Computed values

Ga2S2Te (I41md) by PBE => formation energy -0.57 eV/atom
EuNi2As2 (I4/mmm) by MACE-MPA-0 (machine-learned potential) => formation energy -0.74 eV/atom
AuNiSn2 (P-31m, #162) by PBEsol => formation energy -0.20 eV/atom
SnMgO2 (P4mm, #99) by LDA (remark: doubtful: it includes the strain energy of another functional's geometry) => formation energy -2.01 eV/atom